Calculations on triclinic Hg2ReO5 (space group P-1) with r²SCAN+rVV10 yield a B/G of 3.13, a vl of 2.46 km s⁻¹, a transverse speed of sound of 1.16 km s⁻¹, an average elastic wave velocity vm of 1.31 km s⁻¹, a Debye temperature TD of 151 K and a minimum lattice contribution to the thermal conductivity of 0.40 W m-1 K-1. Calculations on the 193Ir Mössbauer spectrum of IrZnGe (space group P4/nmm) with r2SCAN yield a chemical isomer shift of Ir relative to iridium metal of -0.75 mm/s. With r2SCAN, we obtain for Ca2MgAg (space group P4/mmm) an Ag 4d PDOS per atom integrated over occupied states of 9.9 and a centre of gravity of the occupied Ag 4d states with respect to the Fermi energy of -4.92 eV. Calculations on cubic Cs2TlMnCl6 (space group Fm-3m) with HSE06 yield a computed Eg of 0.00 eV. With r2SCAN, we obtain for HgZnO2 (space group I-42d) a real part of the dielectric function at 633 nm of 4.3 and an ε2 at 633 nm of 2.8. With r2SCAN, we obtain for LaNiSn (space group P-62m) a La 5d PDOS per atom integrated over occupied states of 2.3, a centre of gravity of the occupied La 5d states with respect to the Fermi energy of -2.45 eV, a La 4f PDOS per atom integrated over occupied states of 0.2, a centre of gravity of the occupied La 4f states with respect to the Fermi energy of -1.64 eV, a Ni 3d PDOS per atom integrated over occupied states of 8.9 and a centre of gravity of the occupied Ni 3d states with respect to the Fermi energy of -1.89 eV. Calculations on rhombohedral RuPt2Al4 (space group R-3m) with r2SCAN yield a R at λ = 450 nm of 48 %, a R at λ = 550 nm of 50 %, a R at λ = 633 nm of 41 % and a R at λ = 650 nm of 39 %. With r²SCAN+rVV10, we obtain for tetragonal SrAu2Bi2 (space group I4/mmm) an imaginary part of the dielectric constant due to interband transitions at 0.5 eV of 29, an imaginary part of the dielectric constant due to interband transitions at 0.75 eV of 22, an imaginary part of the dielectric constant due to interband transitions at 1 eV of 13, an imaginary part of the dielectric constant due to interband transitions at 1.25 eV of 9.9, an imaginary part of the dielectric constant due to interband transitions at 1.5 eV of 8.7 and an imaginary part of the dielectric constant due to interband transitions at 2 eV of 18. With r2SCAN, we obtain for La10In3Sn3 (space group P-62m) a shortest La–La bond length of 3.22 Å, a minimum La–In interatomic distance of 3.27 Å and a minimum La–Sn interatomic distance of 3.28 Å. With r²SCAN with spin–orbit coupling, we obtain for triclinic K2ScHBr6 (space group P-1) a valence-band spin splitting Δv of 0.00 meV, a valence-band spin-splitting coefficient α of 0.00 eV Å, a conduction-band spin splitting of 0.00 meV and a spin-splitting strength α in the conduction band of 0.00 eV Å. Calculations on hexagonal Y3Mg3RhCuGa (space group P-6) with r2SCAN yield an atomic volume of 21.6 Å³ per atom. With r²SCAN shifted to the HSE06 gap, we obtain for tetragonal Cs2CuH5 (space group I4mm) a zero-frequency electronic refractive index of 1.73, an ε_inf of 3.00, a real refractive index (589 nm) of 1.82, an optical birefringence (λ → ∞) of 0.018, an optical birefringence at 589 nm of 0.035 and a direct optical absorption onset E_onset at 1 μm⁻¹ of 2.36 eV. Calculations on tetragonal La5Si2Sb (space group I4/mcm) with r2SCAN yield a total spin magnetic moment with spin-orbit coupling of 2.12 μB per formula unit. Calculations on YFe4In (space group F-43m) with r2SCAN yield a shortest Fe–Fe bond length of 2.56 Å, a minimum Fe–In interatomic distance of 3.01 Å and a minimum Y–Fe interatomic distance of 3.01 Å. Calculations on monoclinic C14H17NO2 (space group P21) with r²SCAN+rVV10 yield a C 2p PDOS per atom integrated over occupied states of 2.8, a normalized first moment of the occupied C 2p projected density of states about the VBM of -4.51 eV, a H 1s PDOS per atom integrated over occupied states of 0.7, a normalized first moment of the occupied H 1s projected density of states about the VBM of -5.09 eV, an O 2p PDOS per atom integrated over occupied states of 4.7 and a normalized first moment of the occupied O 2p projected density of states about the VBM of -2.97 eV. Calculations on tetragonal NiPtSbO6 (space group P42nm) with r²SCAN+U yield a Sb 5p PDOS per atom integrated over occupied states of 1.0, a centre of gravity of the occupied Sb 5p states with respect to the Fermi energy of -5.57 eV, an O 2p PDOS per atom integrated over occupied states of 5.0 and a centre of gravity of the occupied O 2p states with respect to the Fermi energy of -3.61 eV. With r2SCAN, we obtain for RaTiSi3O9 (space group P-6c2) a Ti 3d PDOS per atom integrated over occupied states of 1.9, a normalized first moment of the occupied Ti 3d projected density of states about the VBM of -3.44 eV, a Si 3p PDOS per atom integrated over occupied states of 0.9, a normalized first moment of the occupied Si 3p projected density of states about the VBM of -4.52 eV, an O 2p PDOS per atom integrated over occupied states of 5.1 and a normalized first moment of the occupied O 2p projected density of states about the VBM of -2.73 eV. With r²SCAN+rVV10, we obtain for triclinic (XeF2)(N2O4) (space group P-1) a spin-orbit-corrected cohesive energy E_coh of 2.92 eV atom⁻¹. Calculations on monoclinic Cu2Ti3O8 (space group C2/m) with r2SCAN yield an average spin moment per Cu atom including induced moments of 1 Bohr magnetons. With r²SCAN+rVV10 shifted to the HSE06 gap, we obtain for SrTe2 (space group Pnma) an index of refraction for a-polarized light (589 nm) of 4.63, a real part of the refractive index for E ∥ b at 589 nm of 4.87 and a real part of the refractive index for E ∥ c at 589 nm of 3.33. Calculations on rhombohedral LaMg3Cu8 (space group R3m) with r2SCAN yield a D(EF) of 0.60 per eV per atom. With r2SCAN, we obtain for Sr2MgIr4Sn3 (space group P-4m2) a bulk modulus of 110 GPa. With r2SCAN, we obtain for Zn2Ga8Sn (space group Cmmm) an average Zn Bader charge of -0.03 e, an average Ga Bader charge of -0.02 e and an average Sn Bader charge of 0.20 e. With r2SCAN, we obtain for orthorhombic La2CuAu3 (space group Pmm2) an average La Bader charge of 1.63 e, an average Cu Bader charge of -0.31 e and an average Au Bader charge of -0.99 e.